## Zr4TiN (C2/c), neutral Zr vacancy (V(Zr))
DFT-r2SCAN results
E_vac (least electronegative species): 3.19 eV
change in net magnetic moment per vacancy: 1.05 μB

## barium cyanamide(01-12) surface (R-3m)
DFT-r2SCAN results
ionisation energy: 4.0 eV

## KNa3Pd4P8 (P-1)
DFT-r2SCAN results
theoretical density: 4.48 g/cc
cohesive energy: 3.47 eV atom⁻¹

## SrNdCoSi (P4/nmm)
a learned potential, on slabs that it relaxed and DFT didn't results
area-weighted surface energy of the Wulff shape (MLIP-relaxed slabs, no DFT relaxation): 0.72 J/m2
percentage area of the dominant form in the equilibrium habit, from slabs optimised with a machine-learned interatomic potential and not DFT: 47 %
equilibrium morphology flatness from MLFF-optimised slabs without DFT re-optimisation: 2.03
elongation of the Wulff construction from slabs optimized with a machine learning interatomic potential but not with DFT: 1
Wulff shape sphericity (MLIP-relaxed slabs, no DFT relaxation): 0.85

## La4YON4(31-2) surface (C2/m)
r2SCAN+rVV10 results
work function: 1.8 eV

## TaPt9Ga2(0001) surface (P-3m1)
the study of adsorption in HSE06 (starting from r2SCAN's structures) results
energy of hydrogen adsorption with the Heyd–Scuseria–Ernzerhof (HSE06) functional: -0.90 eV
energy of sulfur adsorption with the Heyd–Scuseria–Ernzerhof (HSE06) functional: -1.43 eV
ΔΔE_ads(H − S) from HSE06 hybrid DFT: 0.54 eV

## chalcopyrite silver gallium selenide(101) surface
r2SCAN+rVV10 results
surface formation energy: 0.5 J/m2

## KIrTe3 (P21/m)
r2SCAN+rVV10 results
magnetic moment per atom: 0.0 μ_B/atom